r2SCAN+rVV10 predicts that LaSe3 in bilayer form (remark: this method failed a lab check: work of separation) has a separation energy per unit area of 0.346 J m⁻².
r2SCAN+rVV10 predicts that the hexagonal Sc2O2S(0001)/cubic InP(100) interface has a work of separation per unit area of 0.441 J m⁻², a shortest nearest-neighbor distance across the interface of 2.30 Å and an interface dipole of -0.563 eV.
r2SCAN+rVV10 predicts that P6/mmm TaB2(10-11) on Pmmn Cu3Al(021) has a work of separation per unit area of 2.82 J m⁻², a shortest nearest-neighbor distance across the interface of 2.10 Å and a work function of TaB2 minus that of Cu3Al of -0.308 eV.
r2SCAN+rVV10 predicts that P21/m ZrSe3(001) on Cmcm Ta3N5(001) has a work of separation per unit area of 0.587 J m⁻², a shortest nearest-neighbor distance across the interface of 2.84 Å and an interface dipole of 0.0103 eV.
r2SCAN+rVV10 predicts that P63mc InN(10-10) on R-3 La4Ti3O12(10-14) has a work of separation per unit area of 1.37 J m⁻², a shortest nearest-neighbor distance across the interface of 2.11 Å and an interface dipole of 0.644 eV.
r2SCAN+rVV10 gives the cubic AgBr(100)/trigonal Nd2O2S(0001) interface, lattice match 2 a work of separation per unit area of 0.558 J m⁻², a shortest nearest-neighbor distance across the interface of 2.37 Å and an interface dipole of 0.708 eV.
r2SCAN+rVV10 gives the brownmillerite Ba2In2O5(100)/PbFCl-type CaHBr(001) interface a work of separation per unit area of 0.479 J m⁻², a shortest nearest-neighbor distance across the interface of 2.30 Å and an interface dipole of -0.756 eV.
r2SCAN+rVV10 predicts that R-3c NaNO3(10-14) on Pca21 ZrO2(100), fit 2 has a work of separation per unit area of 0.513 J m⁻², a shortest nearest-neighbor distance across the interface of 2.32 Å and an interface dipole of -0.895 eV.
r2SCAN+rVV10 predicts that the tetragonal MoSi2(001)/β-SiB3(100) interface, lattice match 2 (remark: this method failed a lab check: work of separation) has a work of separation per unit area of 3.99 J m⁻².
r2SCAN+rVV10 predicts that Pm-3m NbO(100) on I41/amd Mo2N(001) has a work of separation per unit area of 4.87 J m⁻², a shortest nearest-neighbor distance across the interface of 2.16 Å and a work function of NbO minus that of Mo2N of -0.376 eV.
r2SCAN+rVV10 predicts that the bcc Na(110)/monoclinic Pt6Si5(001) interface has a work of separation per unit area of 1.59 J m⁻², a shortest nearest-neighbor distance across the interface of 2.82 Å and a work function of Na minus that of Pt6Si5 of -2.32 eV.
r2SCAN+rVV10 gives the cubic BaO(100)/tetragonal ZnGeAs2(100) interface a work of separation per unit area of 1.08 J m⁻², a shortest nearest-neighbor distance across the interface of 1.84 Å and an interface dipole of -2.59 eV.
r2SCAN+rVV10 gives P-6m2 MoP(10-11) on Fm-3m Mg2Sn(111) (remark: this method failed a lab check: work of separation) a work of separation per unit area of 2.08 J m⁻².
r2SCAN+rVV10 gives Fddd TiGe2(010) on Im-3m W(111) a work of separation per unit area of 4.11 J m⁻², a shortest nearest-neighbor distance across the interface of 2.50 Å and a work function of TiGe2 minus that of W of 0.367 eV.
r2SCAN+rVV10 gives the fcc Cu(111)/trigonal La2O3(0001) interface (remark: this method failed a lab check: work of separation) a work of separation per unit area of 0.945 J m⁻².
r2SCAN+rVV10 gives the β-MoTe2(001)/C15 LuIr2(100) interface a work of separation per unit area of 1.46 J m⁻², a shortest nearest-neighbor distance across the interface of 2.58 Å and a work function of MoTe2 minus that of LuIr2 of -0.162 eV.
r2SCAN+rVV10 gives the α-Al(100)/trirutile MgSb2O6(100) interface (remark: this method failed a lab check: work of separation) a work of separation per unit area of 3.15 J m⁻².
r2SCAN+rVV10 gives CuAu(101)/rutile-type SnO2(101) (remark: this method failed a lab check: a work of adhesion's change between two substrates) an interface separation energy of 1.38 J m⁻², a work of adhesion (lesser of the work of separation and twice the metal surface energy) of 1.38 J m⁻² and a contact angle θ of 91.0 °.
r2SCAN+rVV10 predicts that the oP10-CrB4(101)/tetragonal TiAl3(001) interface has a work of separation per unit area of 4.12 J m⁻², a shortest nearest-neighbor distance across the interface of 2.22 Å and a work function of CrB4 minus that of TiAl3 of 1.03 eV.
r2SCAN+rVV10 predicts that the hexagonal Sr3GaN3(0001)/tetragonal ZrO2(101) interface has a work of separation per unit area of 1.49 J m⁻², a shortest nearest-neighbor distance across the interface of 2.02 Å and an interface dipole of -2.69 eV.
r2SCAN+rVV10 gives Pm-3m SrZrO3(110) on Fm-3m MgO(100), fit 2 a work of separation per unit area of 0.752 J m⁻², a shortest nearest-neighbor distance across the interface of 2.05 Å and an interface dipole of 0.264 eV.
r2SCAN+rVV10 predicts that I4/mcm Hf2Ge(101) on Fm-3m Cu(111), fit 2 has a work of separation per unit area of 3.07 J m⁻², a shortest nearest-neighbor distance across the interface of 2.37 Å and a work function of Hf2Ge minus that of Cu of -1.33 eV.
r2SCAN+rVV10 gives Fm-3m ScAs(100) on C2/c SrGa4O7(110) (remark: this method failed a lab check: work of separation) a work of separation per unit area of 1.69 J m⁻².
r2SCAN+rVV10 predicts that the fcc Pt(110)/tetragonal W5Si3(110) interface, lattice match 3 has a work of separation per unit area of 5.28 J m⁻², a shortest nearest-neighbor distance across the interface of 2.27 Å and a work function of Pt minus that of W5Si3 of 0.484 eV.